r2SCAN gives the (010) surface plane of orthorhombic Li4Si2H (Cmmm, orthorhombic) (top layer half a layer of Li2H, then Li) an average surface stress (fxx + fyy)/2 (positive in tension) of 0.3 N/m.

r2SCAN predicts that the (010) surface plane of alpha-ZrPt (top layer Zr, then Pt) has an average surface stress (fxx + fyy)/2 (positive in tension) of 2.0 N/m.